Zn3Co2Hf3 [Cmcm] by r²SCAN -> density 11.06 g/cm³, energy above competing phases 134 meV/atom, cohesive energy 4.31 eV/atom, states at Fermi level 0.58 per eV per atom